Computed values

LaThSb₂Te₂ (#129) by r2SCAN+rVV10 => net moment 0.00 μB/atom
In₃O₃N (#166) by DD-RSH-CAM => calculated band gap by DD-RSH-CAM 1.96 eV
SmGaTe₂ (#166) by derived from HSE06, and from the study of doping limits (r2SCAN+rVV10, against HSE06's band edges) => span between the two doping limits -0.22 eV
Y3C2 (Fddd) by r2SCAN+rVV10 => mean surface energy of the equilibrium shape 1.22 J/m², share of the equilibrium shape on its main form of face 37 %, flatness of the equilibrium shape 1.06, elongation of the equilibrium shape 1.01, sphericity of the equilibrium shape 0.90, formation energy of a 5 nm particle -0.220 eV per atom
tetragonal zirconium oxide sulfide by HSE06+D3 => energy of formation -2.79 eV/atom
ThCu₂ (#191) by r2SCAN+rVV10 => density 10.51 g/cm³, energy above competing phases -29 meV/atom, cohesive energy 5.04 eV/atom, states at Fermi level 0.60 per eV per atom
Ru2Ge3 (Pbcn), interstitial C by r²SCAN => binding energy of one added C atom -3.99 eV, volume that one added C atom takes up 10.0 Å³, change of the cell's net moment with one C atom added 0.00 μB
K₃NaHf₂Se₆ (#12), spin-restricted by r2SCAN+rVV10 => volume 26.4 Å³/atom
ilmenite-type lithium metatantalate (#148) by r²SCAN => electron self-trapping energy 0.92 eV, depth of the self-trapped electron's level 2.34 eV, self-trapping energy of an electron on a metal or metalloid 0.92 eV
YPd₃Ga₂ (#194), neutral vacancy on the gallium sublattice, Ga-rich chemical potentials by r²SCAN => defect formation energy 1.84 eV
LaHf₃N₄ (#194) by r²SCAN => energy of formation -1.85 eV/atom
Ca₆Ag₁₆N (#229) by r²SCAN => bulk modulus 74 GPa
Ti₂Be₂Ga (#65) by r²SCAN => density 4.74 g/cm³, energy above competing phases 7 meV/atom, cohesive energy 4.33 eV/atom, states at Fermi level 0.39 per eV per atom
La3Cu2Si3 (Cmcm) by r²SCAN => shear modulus 38 GPa, Young's modulus 97 GPa
CeRu₂CP (#63) by r2SCAN+rVV10 => volume 15.0 Å³/atom
palmierite-type tribasic barium phosphate by G0W0@r2SCAN => calculated band gap by G0W0 8.28 eV
Sr3PbNiO6 (R-3c), (01-12) surface by r²SCAN => surface energy 0.58 J/m2
cadmium orthogermanate (Cd₂GeO₄) (#62) by r²SCAN => bulk modulus 49 GPa
Pt₅Te₄ (#14) by r²SCAN => volume 21.9 Å³/atom
Ba2AgZn3 (Fmmm), (110) surface by r²SCAN => work function 2.55 eV
magnesium zirconium trioxide (MgZrO₃) (#161) by r²SCAN => bulk modulus 161 GPa
La₆Ir₃Ga (#38), (111)-oriented surface by r²SCAN => surface energy 0.71 J/m2
half-Heusler LiInSn (#216) by HSE06 => calculated least direct gap 0.12 eV
Sb₄O₅Br₂ (#14) by r2SCAN+rVV10 => density 5.34 g/cm³, energy above competing phases -7 meV/atom, cohesive energy 3.88 eV/atom